First-principles data

When an isolated pair of neutral Cr and Nb atoms (lowest electronic state found, positive if the Nb end is positive) is calculated with scalar-relativistic r2SCAN, the μ at 0.6 Å separation is 1.90 D, the μ at 0.7 Å separation is -0.55 D, the μ at 0.8 Å separation is -0.57 D, the μ at 0.9 Å separation is -0.57 D, the μ at 1 Å separation is -0.60 D and the μ at 1.1 Å separation is -0.45 D. We ran PBE0-D3(BJ) on gaseous ReCp(CO)2(CNMe) (CNMe: methyl isocyanide) and found that its permanent electric dipole moment is 4.82 D, its HOMO level is -5.91 eV, its theoretical HOMO–LUMO gap is 5.54 eV, its E_ZPVE is 393.6 kJ mol⁻¹, its standard molar entropy at 298 K is 505 J/(mol K) and its calculated harmonic wavenumber of the strongest IR absorption band is 2246 cm-1. When gaseous SiHCl2NHNH2 is calculated with ωB97X-D3(BJ), the net dipole moment is 3.19 D. We ran ωB97X-D3(BJ) on gaseous IrH3(PF3)3 and found that its net dipole moment is 1.16 D. When gaseous GaC10H21N2, the monomer of Ga2(tBu-dad)2H2 (from the crystal with space group P21/c, 2 formula units per primitive cell, an ordered model of a disordered crystal) is calculated with rev-vdW-DF2, the permanent electric dipole moment (μ) is 0.26 D. When gaseous La(SiH3)Cl2 is calculated with PBE0-D3(BJ), the permanent electric dipole moment is 4.92 D, the HOMO level is -6.45 eV, the theoretical HOMO–LUMO gap is 3.92 eV, the E_ZPVE is 63.9 kJ mol⁻¹, the standard molar entropy at 298 K is 399 J/(mol K) and the calculated harmonic wavenumber of the strongest IR absorption band is 836 cm-1. When an isolated system of one neutral fluorine atom and one neutral gallium atom (lowest electronic state found, positive when Ga carries the partial positive charge) is calculated with scalar-relativistic r2SCAN, the μ at 0.45 Å separation is 2.93 D, the μ at 0.5 Å separation is 3.33 D, the μ at 0.6 Å separation is -3.28 D, the μ at 0.7 Å separation is -2.97 D, the μ at 0.8 Å separation is -3.44 D and the μ at 0.9 Å separation is -3.20 D. We ran rev-vdW-DF2 on gaseous Ta(acac)(OEt)4 (from the crystal with space group P21/c, 4 formula units per primitive cell) and found that its permanent electric dipole moment (μ) is 4.28 D and its average tantalum–oxygen bond length is 1.997 Å. When gaseous MoH(CH3O)Cp(CO)(NO) is calculated with ωB97X-D3(BJ), the net dipole moment is 2.86 D. We ran ωB97M-V without VV10//ωB97X-D3(BJ) on gaseous GaF2(OH) (name: difluoro(hydroxo)gallium) and found that its net dipole moment is 2.04 D. We ran scalar-relativistic r2SCAN on an isolated pair of neutral Cr and W atoms (lowest electronic state found, positive if the W end is positive) and found that its μ at 0.7 Å separation is -0.15 D, its μ at 0.8 Å separation is -1.66 D, its μ at 0.9 Å separation is -1.69 D, its μ at 1 Å separation is -1.74 D, its μ at 1.1 Å separation is -1.82 D and its μ at 1.2 Å separation is -1.64 D. When gaseous ReS2 (name: rhenium disulfide) is calculated with ωB97M-V without VV10//ωB97X-D3(BJ), the net dipole moment is 1.43 D.